formula; symmetry; system; theory; remark; result
low-density amorphous structure of InGaZnO4 at 4.75 grams per cubic centimetre; -; Ga atom (bonded to 4 O at 1.82 to 1.88 Å) (the higher in coupling of 2 such), defect-free, quenched sample 4; r2SCAN; "such values missed their lab check; a learned potential made the glass; the sign means little, as η is near 1"; "NQCC C_Q for Ga-71 16.1 MHz; quadrupole asymmetry parameter η 0.94"
amorphous multicomponent oxide with In, Ga and Zn cations in a mole ratio of 5:1:3; -; "Zn atom (bonded to 4 O; 3.89 Å from the defect) at an O vacancy (charge +2; the missing O was bonded to 2 In and 1 Zn; nearest metals Zn at 2.0 Å, In at 2.4 Å, In at 2.5 Å, In at 3.4 Å and In at 3.5 Å)"; HSE06 on r2SCAN geometries; "such values missed their lab check; a learned potential made the glass"; ⁶⁷Zn quadrupolar coupling constant C_Q 18.5 MHz
a parallel bilayer of H-MoTe2 midway between AbA BcB and AbA CaC stacking; -; under a vertical pressure of 4 GPa, sites lettered from the bottom, anions in capitals; rev-vdW-DF2; "not checked against measurements; sensitive to the choice of valence shells"; "ΔE (ΔH under pressure) vs. AbA BcB stacking 60.10 meV per unit cell; interlayer spacing d (between the facing atomic planes) 3.180 Å"
two-atom system of uncharged Si and Ti in free space; -; lowest electronic state found, relative to the separate atoms; scalar-relativistic MP2; not checked against measurements; "E_int at R = 1.1 Å 43.12 eV; E_int at R = 1.2 Å 27.18 eV; E_int at R = 1.3 Å 17.01 eV; E_int at R = 1.4 Å 10.99 eV; E_int at R = 1.5 Å 6.609 eV; E_int at R = 1.6 Å 3.070 eV"
bare NiSi(010), in the setting Pnma, whose b is the shortest axis; -; "N atom (in C3H10AlN; bonded to 3 C and Al) of reacted AlH3(NMe3) (split into C3H11AlN (on Ni and Si) and H (on Si)), coverage 0.89 per nm²"; RPBE ΔSCF on r2SCAN+rVV10 geometries; "its lab check passed, but had no case like this; the thin slab distorts; the surface is metastable, as it has a lower form; other products may be lower; the hole is probably overscreened in this small cell"; Fermi-referenced N 1s XPS binding energy calibrated to a single measured peak 401.43 eV
ditantalum nitride; P-31m, No. 162; aluminum diffusing by the vacancy mechanism, on Ta's site, paired with a vacancy of Ta; optB86b-vdW on r2SCAN geometries; the same calculation in r2SCAN missed its lab check; activation energy for diffusion with a frozen-in vacancy concentration 3.33 eV
CH3CH2CH2C adsorbed on Al/Ni-terminated NiAl(110); -; -; rev-vdW-DF2; -; "q_Bader(ads) -1.30 e; work-function difference between the surface with and without the adsorbate, one adsorbate per 0.94 nm² -0.38 eV; wavenumber of the stiffest harmonic adsorbate mode 3011 cm-1"
MoO2Cl* → MoOCl* + O* on the Si-terminated tetragonal MoSi2(112) surface; -; -; r2SCAN+rVV10//rev-vdW-DF2; "the same calculation in rev-vdW-DF2 missed its lab check; the surface itself rearranges; the saddle has no imaginary mode on a rigid slab"; activation barrier relative to the adsorbed reactant 1.06 eV
polar orthorhombic (Pca21) Hf0.5Zr0.5O2 with Sr on 3.12% of the cation sites and compensating vacancies on 1.56% of the O sites; -; stress-free, one quasi-random Zr16Hf15SrO63 cell, single domain, axis 1 the long one and 3 along the polarization as counted from fluorite; PBEsol; not checked against measurements; "piezoelectric stress constant e33 -1.39 C m⁻²; piezoelectric stress constant e31 -1.38 C m⁻²; piezoelectric stress constant e32 -1.64 C m⁻²; piezoelectric stress constant e15 -0.23 C m⁻²; piezoelectric stress constant e24 0.65 C m⁻²"
clean (111) surface of copper; -; "reaction [C4H10O3P]* + Ru(tmm)(CO)3 → [C4H10O3P]Ru(tmm)(CO)2* + CO (Ru(tmm)(CO)3 = tricarbonyl(trimethylenemethane)ruthenium) at a full inhibitor layer of butylphosphonic acid (bound by BuPO3H2 → PC4H10O3* + ½ H2; 5.4 per nm²), 1.48 nm² cell, gas at 10 Pa"; transition-state theory on r2SCAN+rVV10; "not checked against measurements; from a constrained structure, not a true saddle; with estimated vibrations"; "log10 of the prefactor of the reaction from the adsorbed state in s⁻¹ at 250 °C 13.0; log10 of the rate constant from the adsorbed state in s⁻¹ at 250 °C -41.6"
Pca2_1 ZrO2 (110) slab in vacuum (8 cation layers); -; polar axis c, 1×2 cell, bare; r2SCAN+rVV10; "the same calculation in HSE06 missed its lab check; the k-mesh can miss a band edge"; ionisation potential from the bulk valence band maximum averaged over the two faces 6.11 eV
the gas-phase ion-pair formation e⁻ + Ir(C2H4)(CO) → Ir(C2H4)⁻ + CO⁺ + e⁻; -; -; r2SCAN-D4//ωB97X-D3(BJ); "not checked against measurements; a ground state's spin is unsure"; thermodynamic energy threshold E_thr at 0 K 15.78 eV
a free-standing (001) film of 6 cation layers cut from polar orthorhombic (Pca21) HfO2; -; polar axis c, 1×2 cell, with 2 × (OH⁻ added on the positive face and H⁺ added on the negative face), doped with 1 La for Hf and 1 F for O per 52 Å² cell, dopants in the outermost cation layer at the polarization's positive face; one-shot HSE06 on r2SCAN+rVV10 orbitals and geometries; not checked against measurements; solution energy (taking up hexagonal La2O3 and HF and giving off monoclinic HfO2 and H2O) -2.283 eV per La
SiO2 (amorphous, dried, strained exposed Si, 1.4 free OH/nm²); -; reaction BCl3 → BCl2* + Cl*, 1.45 nm² cell; r2SCAN+rVV10; "one patch of a glass that a learned potential made; the slab has a lower form"; "Cl–Si separation at the saddle point for the bond that forms 3.22 Å; B–O separation at the saddle point for the bond that forms 2.10 Å; Si–O separation at the saddle point for the bond that breaks 1.72 Å; lower bound for the imaginary normal-mode frequency of the first-order saddle point 170 cm-1"
V_Cu on the Al–Cu-terminated C2/m CuAl(001) surface; -; ideal cut, lowest-energy termination, cell with β = 125°; r2SCAN; "not checked against measurements; a lower path may exist"; "Vineyard prefactor for hopping across [0-10] 71 THz; abs(ν‡), imaginary mode at the transition state, across [0-10] 2.0 THz"
the aqueous cleavage of the Si-O bond of Si(OH)3-OSiH3 (a cluster model of SiO2) by H2PO4⁻; -; 3 further explicit waters, etchant at 1 mol/L, associative path; ωB97M-V/SMD//B3LYP-D4; "this method missed its lab check; in ωB97M-V/SMD it lies below a neighboring minimum, so is no barrier from that side"; free energy of the third transition state (Si-O bond breaking) with respect to the isolated reactants at 25 °C 61.1 kJ/mol
gas-phase dissociation Hf(MeCp)(NMe2)3 → Hf(NMe2)3 + MeCp; -; -; r2SCAN-D4//ωB97X-D3(BJ); not checked against measurements; energy required to break the bond at T = 0 K 4.04 eV
am-Ga2O3; -; "O atom (bonded to 3 Ga; to 4 Ga without the defect; 2.62 Å from the defect) at interstitial H (charge -1; as H on metal; nearest metals Ga at 1.6 Å, Ga at 2.3 Å, Ga at 2.6 Å, Ga at 2.7 Å and Ga at 3.1 Å)"; r2SCAN; "not checked against measurements; a learned potential made the glass; usually not the lowest form at this charge; includes a lasting rearrangement of the glass; without the cell's charged background, about 0.2 eV higher per unit of positive charge; with the core hole its sign may differ"; "initial-state contribution to the O 1s binding energy shift from the average over O atoms in the defect-free film 0.20 eV; initial-state contribution to the O 1s binding energy shift, referenced to the same atom with no defect present -0.46 eV"
short-circuited MoSi2(110)/wurtzite AlN(0001)/MoSi2(110) capacitor; -; 8 cation planes thick, tetragonal MoSi2 strained to fit the film, abrupt single-domain model; TASK on r2SCAN+rVV10 geometries; "not checked against measurements; an electrode reconstructed"; normal component of the electric field within the film (negative if directed against the polarisation) -0.5 MV/cm
BPSG with an atomic ratio B:P:Si = 3:2:14 (modeled as Si28B6P4O75); -; reaction Si-O + HF → Si-F + H-O of one molecule with one Si-O bond, at one 1.61 Å bond picked for a low product, with the attacked Si bonded to 4 O, and the leaving O to 1 B and 1 Si at an angle of 130° to the bond, with the molecule beside it, before it reacts; r2SCAN+rVV10; the glass is a bond-switching model; "Si–O distance for the scissile bond (attacked to departing atom) 1.63 Å; d(Si–F) between the attacked atom and the F from the molecule 3.43 Å; r(F_mol···H_transferred) 0.95 Å; O(leaving)–H(transferred) distance 1.67 Å"
SiClI2 on Si-terminated NiSi2(111); -; -; RPBE//rev-vdW-DF2; the same calculation in rev-vdW-DF2 missed its lab check; formation energy relative to HCl(g), SiH4(g), HI(g) and H2(g) -2.16 eV
monoclinic hafnia; -; H_{i}–Al_{Hf} center, charge 0, C1 symmetry, local vibrational mode: the 2nd highest of 2, a bend or wag of H across its bond to O; r2SCAN; -; "fraction of the mode's kinetic energy localized on the defect's H atom 0.93; fraction of the mode's kinetic energy localized on the defect's Al atom 0.02"
CH3C(CH)CC(CH2)CH3* → CH3C(CH)CC(CH)CH3* + H* on Ru(10-11); -; -; optB88-vdW//rev-vdW-DF2; the same calculation in rev-vdW-DF2 missed its lab check; activation barrier relative to the adsorbed reactant 0.46 eV
two H trapped at one O vacancy in amorphous In–Ga–Zn–O with an In:Ga:Zn cation ratio of 1:2:1; -; mean over sites; HSE06 + transition-state theory with r2SCAN prefactors; "a learned potential made the glass; not checked against measurements"; "log₁₀(k/s⁻¹), 2 M–H → M–H + hydroxyl via the lowest barrier, charge state 0, 100 °C -1.6; log₁₀(k/s⁻¹), 2 M–H → M–H + hydroxyl via the lowest barrier, charge state 0, 250 °C 2.5; log₁₀(k/s⁻¹), 2 M–H → M–H + hydroxyl via the lowest barrier, charge state 0, 400 °C 4.8"
rutile TiO2 supercell (12 formula units) containing 2 oxygen vacancies and 4 Al substituting for Ti; -; lowest arrangement found, stress-free; HSE06 on r2SCAN+rVV10 geometries; not checked against measurements; energy relative to 0.667 rutile TiO2 + 0.167 corundum Al2O3 240.1 meV per formula unit
adlayer of TiCp on Al-terminated γ-TiAl(110); -; 1.37 nm² cell; optB88-vdW//rev-vdW-DF2; "not checked against measurements; at best metastable in rev-vdW-DF2; a forced packing, past saturation"; mean reaction energy per adsorbate for forming the adlayer from Ti(s), CH4(g) and H2(g), at 5.8 nm⁻² 5.22 eV
InF3(01-12); -; reaction In(py)* + 3 F* → In vacancy + InF3(py)(g) (py = pyridine) at a top In atom (originally bonded to 6 F), 1.17 nm² cell; RPBE//r2SCAN+rVV10; not checked against measurements; energy change on desorption of the etch product 2.46 eV
bare α-Al2O3(0001); -; reaction AlCl3* + pyridine(g) → AlCl3(py)* (py = pyridine) at a top Al atom (originally bonded to 3 O), 1.37 nm² cell; ωB97M-V//r2SCAN+rVV10; "not checked against measurements; a state may be metastable"; reaction energy of the ligand uptake step 1.37 eV
yttrium-doped ZrO2, antipolar orthorhombic phase (Pbca), 6.25% of cation sites doped, 1.56% of oxygen sites vacant as compensation; -; clamped to the polar phase's (001) plane at +2% biaxial strain, in its own lowest orientation, one quasi-random Zr30Y2O63 cell; PBEsol; not checked against measurements; energy above the polar Pca2_1 film -15.6 meV per formula unit
Ga(NH2)(g) dissociating to Ga(g) and NH2(g); -; -; r2SCAN-D4//ωB97X-D3(BJ); not checked against measurements; energy required to break the bond at T = 0 K 3.57 eV
dissociative (e,2e) reaction of gas-phase WF2Cl4 leading to neutral WFCl4 and the F⁺ ion; -; -; B2GP-PLYP-D3(BJ)//ωB97X-D3(BJ); not checked against measurements; thermodynamic energy threshold E_thr at 0 K 21.37 eV
diamond cubic Si; Fd-3m; B on Si's site next to In on Si's site, charge -1, spin 1/2, about C3v symmetry, nucleus: In with 1 B at 2.46 Å and 3 Si at 2.56 Å, part of the defect, 2.46 Å from the atom with the most spin; PBEsol on HSE06 geometries; -; local spin population from Voronoi analysis 0.076 electrons